First-principles data

When substitutional Fe on the B site in c-boron nitride (charge 0, spin 5/2, about Td symmetry, nucleus: B with 4 N at 1.55 to 1.57 Å, 4.44 Å from the atom with the most spin, mean of 12 alike) is calculated with r2SCAN on HSE06 geometries (remark: in a test radical the isotropic part was over 25% off the all-electron value), the a$_{iso}$(¹¹B) is -0.10 MHz and the dipolar hyperfine coupling T of ¹¹B (A∥ = a$_{iso}$ + 2T) is 0.29 MHz.